Simulation summary

Compound, Space group, System, Theory, Remark, Result
famatinite-type Cu3AsSe4, -, applied [100]–[001] shear of +3.6%, MACE-MPA-0 (machine-learned potential), -, energy relative to the unstrained cell 1.788 meV/atom; shear stress 0.712 GPa
intermetallic Ru4IrCo, "P3m1, No. 156", "-2.4% [11-20] uniaxial strain, lateral dimensions fixed", PET-OMat-S (machine-learned potential), -, "energy relative to the unstrained cell 12.69 meV/atom; uniaxial stress, positive in tension -13.25 GPa"
C3Si, Pmma, +4.5% biaxial strain in the (001) plane, Tersoff (force field), doubtful: it relaxed to a cell whose proportions differ from the given one's by over 8%, "energy relative to the unstrained cell 210.6 meV/atom; mean in-plane stress, positive in tension 50.68 GPa"
hexagonal La2O3, -, applied [11-20]–[1-100] shear of +5.4%, r2SCAN, -, energy relative to the unstrained cell 6.398 meV/atom; shear stress 2.316 GPa
Ga4TeSe3, "Cm, No. 8", "ε_[010] = +0.8%, uniaxial", PET-OMat-S+D3(BJ) (machine-learned potential), -, "energy relative to the unstrained cell 0.390 meV/atom; uniaxial stress, positive in tension 0.591 GPa"
PtIn2GeO6, "R3, No. 146", "ε_[0001] = +1.2%, uniaxial", LDA, -, "energy relative to the unstrained cell 0.557 meV/atom; uniaxial stress, positive in tension 1.275 GPa"
RuCo6, C2/m, +1% biaxial strain in the (100) plane, PBEsol, doubtful, energy relative to the unstrained cell 2.189 meV/atom
Au2Pb, Fd-3m, "-1.5% biaxial strain in the (001) plane, other dimensions held", PET-OMat-S (machine-learned potential), -, "energy relative to the unstrained cell 5.742 meV/atom; mean in-plane stress, positive in tension -2.874 GPa"
Hg3ZnS2Te2, "P3m1, No. 156", +1.2% biaxial strain parallel to (0001), Stillinger-Weber (force field), -, "energy relative to the unstrained cell 2.006 meV/atom; mean in-plane stress, positive in tension 0.960 GPa"
Ti5Ta, P-62m, +2.4% uniaxial strain along [0001], EAM (force field), -, "energy relative to the unstrained cell 5.227 meV/atom; uniaxial stress, positive in tension 3.944 GPa"
HfGeO4, "Cmmm, No. 65", -1.2% biaxial strain parallel to (100), MACE-MPA-0 (machine-learned potential), -, "energy relative to the unstrained cell 4.784 meV/atom; mean in-plane stress, positive in tension -5.834 GPa"
NaSrSb, P63/mmc, -0.5% uniaxial strain along [1-100], PBEsol, -, "energy relative to the unstrained cell 0.052 meV/atom; uniaxial stress, positive in tension -0.101 GPa"
intermetallic Mo4CrMn3, "P4/mmm, No. 123", +3% biaxial strain parallel to (001), MACE-MPA-0 (machine-learned potential), -, "energy relative to the unstrained cell 23.27 meV/atom; mean in-plane stress, positive in tension 8.786 GPa"
BaSrCrSnO6, "F-43m, No. 216", -1.5% biaxial strain parallel to (001), MACE-MPA-0 (machine-learned potential), -, "energy relative to the unstrained cell 1.928 meV/atom; mean in-plane stress, positive in tension -2.477 GPa"
Ag2ZnGa2S5 (silver zinc gallium sulfide), "Cm, No. 8", -0.5% biaxial strain parallel to (001), PET-MAD-S 1.6 (machine-learned potential), -, "energy relative to the unstrained cell 0.272 meV/atom; mean in-plane stress, positive in tension -0.406 GPa"
Ta2O5, Pmmn, "+1% uniaxial strain along [100], other dimensions held", PBEsol, -, "energy relative to the unstrained cell 1.398 meV/atom; uniaxial stress, positive in tension 3.660 GPa"
51R-SiC, -, "ε_[0001] = +1.2%, uniaxial", MACE-MPA-0+D3(BJ) (machine-learned potential), -, "energy relative to the unstrained cell 2.539 meV/atom; uniaxial stress, positive in tension 6.457 GPa"
Ge13SiC2, "Cm, No. 8", "ε_[001] = -3%, uniaxial", PBEsol, -, "energy relative to the unstrained cell 7.886 meV/atom; uniaxial stress, positive in tension -4.258 GPa"
CsKAu2Cl8 (cesium potassium gold chloride), "C2, No. 5", applied [010]–[001] shear of +4.5%, PET-MAD-S 1.6+D3(BJ) (machine-learned potential), -, energy relative to the unstrained cell 2.060 meV/atom; shear stress 0.496 GPa
MgZnO2 (magnesium zinc oxide), "C2/m, No. 12", -3% biaxial strain parallel to (001), rigid-ion Morse (force field), -, "energy relative to the unstrained cell 20.64 meV/atom; mean in-plane stress, positive in tension -12.48 GPa"
Pb3SnSeTe2S, "Pmm2, No. 25", +0.8% biaxial strain parallel to (001), PBEsol, -, "energy relative to the unstrained cell 1.016 meV/atom; mean in-plane stress, positive in tension 0.709 GPa"
Zr3PbC (zirconium lead carbide), "Cmcm, No. 63", -0.8% biaxial strain parallel to (010), PET-OMat-S (machine-learned potential), -, "energy relative to the unstrained cell 1.221 meV/atom; mean in-plane stress, positive in tension -1.235 GPa"
MgZn4STe4, "I-4m2, No. 119", "+4.5% [110] uniaxial strain, lateral dimensions fixed", SevenNet-0 (machine-learned potential), -, "energy relative to the unstrained cell 10.13 meV/atom; uniaxial stress, positive in tension 2.503 GPa"
TiPtS2Se2, "P-3m1, No. 164", -1.5% biaxial strain parallel to (11-20), r²SCAN+rVV10, -, "energy relative to the unstrained cell 2.715 meV/atom; mean in-plane stress, positive in tension -1.417 GPa"